compound; system; theory; a [Å]; average nearest-neighbour interatomic distance [Å]; thickness between the outermost atoms [Å]
YAgS2; slab model of the (001) surface, about 12 Å thick (on the ordered crystal's own axes); GGA-PBEsol; 6.416; 2.588; 10.46